{"compound": "palladium(II) chloride", "system": "neutral Pd_Cl in a sheet, 36-site supercell", "method": "HISS", "remark": "doubtful", "EA [eV]": 5.48}